1. BrGe$_{2}$H$_{5}$Rb$_{2}$ (space group P4/mmm): PET-MAD-S 1.6 (machine-learned potential) lowest optical phonon at the zone centre (negative if imaginary) -1516 cm⁻¹
2. ordered Hf$_{0.5}$Zr$_{0.25}$Ti$_{0.25}$O$_{2}$ (space group P$\bar{4}$2m), under biaxial strain of -0.75% in the (001) plane: PET-OMat-S (machine-learned potential) lowest optical phonon at the zone centre (negative if imaginary) 90.16 cm⁻¹